Simulation summary

Task: estimate the r²SCAN+U result for AgO$_{12}$P$_{3}$V$_{2}$ in R$\bar{3}$c.
Answer: mean electron effective mass 23.00 electron masses

Task: estimate the r2SCAN meta-GGA result for Ge$_{3}$S$_{12}$Sm$_{4}$ in R3c.
Answer: mean electron effective mass 3.30 electron masses